Calculated properties

compound & symmetry & case & method & remark & result & measured \\
\hline
CaIrO3 & Cmcm & - & GAM & doubtful & near-Fermi-level density of states (DOS, window half-width ≈ 0.2 eV) 0.428 states/eV per atom; maximum local spin moment 0.476 μB & - \\
Ga$_{4}$As$_{3}$Sb & C222$_{1}$, no. 20 & Si$_{\mathrm{As}}$ (site 1 of 2), sublattice concentration 1/12 & HSE06 & - & computed maximum bandgap in the neighbourhood of the Fermi energy 0.769 eV; computed electronic gap between occupied and empty levels 0.000 eV & GaAs0.75Sb0.25 (alloy, F-43m): band gap = 1.08 eV (film, 300 K, photoemission) \\
Mg$_{2}$TaN$_{3}$ & C2/c, no. 15 & - & HSE06 & - & minimum interatomic distance 1.913 Å & - \\
AgCu & P4/nmm, no. 129 & (101) surface plane, 8.3 Å thick layer & r2SCAN & - & work function 4.29 eV & - \\
CoPS & P2$_{1}$/c, no. 14 & - & r2SCAN+rVV10 & - & CBM effective mass 1.47 m₀ & - \\
chalcopyrite AgAlSe$_{2}$ & I$\bar{4}$2d, no. 122 & Na$_{\mathrm{Al}}$, 25% Na-doped & r2SCAN & doubtful: the moment doesn't fit the electron count, so bands are partly filled on this k-mesh & cell spin magnetic moment 0.546 μB; maximum local spin moment 0.099 μB & - \\
monoclinic GaTe & C2/m, no. 12 & nanosheet, 1L & PBEsol+D3 & - & valence band maximum below the vacuum level 5.04 eV & GaTe (C2/m): ionisation energy = 4.95 eV \\
Zn$_{2}$SnSiN$_{4}$ & I$\bar{4}$, no. 82 & Sn$_{\mathrm{Zn}}$ (q = 0) (site 1 of 2), 40-atom simulation cell, with respect to the elemental phases & BLYP+D3 & doubtful: it includes the strain energy of another functional's geometry & E$_{f}$ 4.83 eV & - \\
TiV5W2 & I4/mmm & - & TM & - & near-Fermi-level density of states (DOS, window half-width ≈ 0.4 eV) 1.404 states/eV per atom & - \\
La$_{2}$AgSi$_{3}$ & Fmmm, no. 69 & Ba$_{\mathrm{La}}$ (next to 4 Ag and 8 Si), sublattice concentration 1/8 & PBEsol & - & near-Fermi-level density of states (DOS, window half-width ≈ 0.4 eV) 0.446 states/eV per atom & - \\
CaPt$_{2}$Ga$_{2}$ & P4/nmm, no. 129 & - & HSE06 & doubtful: it includes the strain energy of another functional's geometry & formation energy per atom -0.97 eV per atom & - \\
Pd$_{5}$Au$_{2}$Ag & Pbam, no. 55 & - & HSE06 & - & near-Fermi-level density of states (DOS, window half-width ≈ 0.4 eV) 0.593 states/eV per atom & - \\
Ba$_{3}$Ga$_{2}$Ge$_{2}$ & Immm, no. 71 & Zn$_{\mathrm{Ga}}$, sublattice concentration 1/10 & MACE-MPA-0 (machine-learned potential) & - & energy of substitution 0.33 eV & - \\
VNbO$_{4}$ & Cmm2, no. 35 & (100) surface plane, 9.9 Å thick layer & HISS & - & work function 4.67 eV & - \\
RhPd$_{4}$ & R$\bar{3}$m, no. 166 & - & rev-vdW-DF2 & - & near-Fermi-level density of states (DOS, window half-width ≈ 0.2 eV) 1.921 states/eV per atom & - \\
PdTe$_{2}$ & P$\bar{3}$m1, no. 164 & Ag$_{\mathrm{Pd}}$, sublattice concentration 1/9 & optB86b-vdW & doubtful: it includes the strain energy of another functional's geometry & energy of substitution 1.07 eV & - \\